Computed values

HSE06 on r²SCAN geometries run on a-InGaZnO4 (cooling rate 3 K/ps), Ga atom (bonded to 5 O; to 4 O without the defect; 2.37 Å from the defect) at interstitial H (charge -1; as a hydroxyl; nearest metals Ga at 2.4 Å, In at 2.7 Å, Ga at 2.7 Å, In at 2.9 Å and Ga at 3.2 Å) (remark: such values missed their lab check; a learned potential made the glass; it may ionize in a larger cell; metals trap two of the electrons, and in HSE06 such forms are almost never as stable as charge +1) finished: ⁷¹Ga quadrupole coupling constant (C_Q) = 21.1 MHz
PBE0-D3(BJ)//ωB97X-D3(BJ) run on gas-phase dissociation TiCl3(OSiMe3) → TiCl3 + OSiMe3 (remark: not checked against measurements) finished: bond dissociation energy (BDE) at 0 K = 4.69 eV
RPBE on r²SCAN+rVV10 geometries run on a shorted capacitor of wurtzite AlN (0001) between NiSi2(110) electrodes, 8 cation planes thick, fluorite-type NiSi2 strained to fit the film, abrupt single-domain model (remark: the same calculation in HSE06 missed its lab check; an electrode reconstructed) finished: electron injection barrier at the electrode from which the polarization points away = 1.54 eV, n-type Schottky barrier with polarisation pointing towards the interface = 2.16 eV, depth of the valence-band maximum below the electrode Fermi level (P away from the interface) = 2.81 eV, hole barrier height for polarization directed toward the interface = 2.19 eV
DFT-r2SCAN run on 4H-SiC, nickel interstitial, in its lowest form at each charge (remark: not checked against measurements) finished: lowest of the three principal elastic dipole components, charge +1, Fermi level pinned to the VBM (positive = lattice dilation) = 10.3 eV, intermediate principal component of the defect elastic dipole in charge state +1, Fermi energy at the valence-band maximum, positive for a defect that expands the host = 13.1 eV, most positive principal value of the elastic dipole tensor for charge state +1, Fermi level pinned at the VBM (positive for an expansive defect) = 15.5 eV
ωB97M-V/SMD//B3LYP-D4 run on the aqueous cleavage of the B-O bond of B(OH)2-OSi(OH)3 (a cluster model of borosilicate glass) by NH2O⁻, 3 further explicit waters, etchant at 1 mol/L, associative path (remark: this method missed its lab check) finished: G_rel of the reactant complex (RC) at 25 °C, with the infinitely separated reactants set to zero = -38.5 kJ/mol, ΔG_TS1 relative to the sum of the isolated reactants (B–O bond making, T = 25 °C) = -5.6 kJ/mol, ΔG of the adduct intermediate with respect to the separate reactants at 25 °C = -46.5 kJ/mol, Gibbs free energy of TS2 (B–O bond cleavage) relative to the separated reactants at 25 °C = -1.3 kJ/mol, free energy of the product complex with respect to the isolated reactants at 25 °C = -9.5 kJ/mol
DFT-r2SCAN run on wurtzite AlN (P63mc), V migration by the interstitial mechanism, path: the lowest for long-range travel within one plane, charge +2 (remark: depends on the cell's size; a rival form or path lies close; the supercell may bias an open shell's anisotropy; a doubtful electronic state; not checked against measurements) finished: Em(ΔV/V0 = -1.5%, hydrostatic strain) = 2.768 eV, Em(ΔV/V0 = +1.5%, hydrostatic strain) = 2.572 eV, migration energy at +2% biaxial strain in the (001) plane = 2.826 eV, diffusion barrier for the most favourable orientation under uniaxial [100] loading, strain -1% = 2.624 eV, diffusion barrier for the most favourable orientation under uniaxial [100] loading, strain +1% = 2.693 eV
rev-vdW-DF2 run on Cl atom transfer from adsorbed Al(CH3)2ClF to the Al-terminated RuAl(100) surface, leaving Al(CH3)2F* (remark: this method puts whole depositions too far uphill) finished: energy change of the surface reaction, each species adsorbed on its own = -0.04 eV
a collision-limit estimate on ωB97M-V//PBE0-D3(BJ) run on gas-phase reaction AsMe2(OEt) → AsMe2 + OEt (remark: not checked against measurements) finished: log10 of an upper bound on the high-pressure rate constant in s⁻¹ at 200 °C = -12.7, log10 of an upper bound on the high-pressure rate constant in s⁻¹ at 300 °C = -7.1, log10 of an upper bound on the high-pressure rate constant in s⁻¹ at 400 °C = -3.1
HSE06 on r²SCAN geometries run on amorphous In-Ga-Zn oxide (In:Ga:Zn = 1:1:4), Zn atom (neighbours O at 1.95, 1.98, 2.08 and 2.18 Å; H at 1.73 Å; nearest metal Zn at 3.06 Å; 1.73 Å from the defect) at interstitial H (charge 0; as H on metal; nearest metals Zn at 1.7 Å, Zn at 2.0 Å, Zn at 3.0 Å, Zn at 3.2 Å and In at 3.3 Å) (remark: a learned potential made the glass; the structure isn't a minimum in HSE06; the isotropic part lacks core polarization; this form is never the stable one in HSE06) finished: ⁶⁷Zn isotropic hf coupling = -70.9 MHz, smallest-magnitude principal value of the ⁶⁷Zn hyperfine tensor = -51.2 MHz, zinc-67 principal hyperfine parameter A of intermediate magnitude = -71.3 MHz, ⁶⁷Zn hyperfine principal value (largest in magnitude) = -90.0 MHz
DFT-HSE06 run on rutile GeO2 (P42/mnm), Cu on Ge's site, charge -1, spin 1, about D2h symmetry, nucleus: Ge with 6 O at 1.84 to 1.92 Å, 2.85 Å from the atom with the most spin, mean of 2 alike finished: nuclear quadrupole coupling constant CQ of ⁷³Ge = -24.3 MHz, asymmetry parameter η = 0.50, net unpaired spin inside the atomic Voronoi polyhedron = -0.001 electrons, s contribution to the site's PAW-sphere spin magnetisation = -0.003 electrons, local p-channel spin population (PAW-sphere projection) = -0.001 electrons
r²SCAN+rVV10 run on hydrogenated amorphous silicon carbonitride (SiCN:H) with 21% H (modelled as Si46N32C26H28), one Kr atom, at one cell's bottleneck, in a ring of 8 Si, 4 C and 4 N atoms, centred 1.57 Å from the nearest atom of the undisturbed glass, closest contact Kr to H 2.20 Å, at the transition state (remark: the glass is a bond-switching model) finished: maximum guest harmonic frequency in the frozen-host approximation = 210 cm⁻¹, 2nd highest guest harmonic frequency in the frozen-host approximation = 110 cm⁻¹
DFT-r2SCAN run on V adatom on the Al termination of DO22 Al3V(101), ideal cut, lowest-energy termination (remark: this method missed its lab check on pure metals' adatoms; its lowest form is V on Al's site plus Al adatom; a lower path may exist; uses lower magnetic states in which it wasn't relaxed; this ideal face wouldn't be stable in equilibrium) finished: diffusion barrier Em perpendicular to [010] = 2.37 eV, E_f + Em, diffusion ⊥ [010], stoichiometric, 300 °C = 2.62 eV, saddle-point energy for hopping across [010], referenced to the unreconstructed defect = 1.87 eV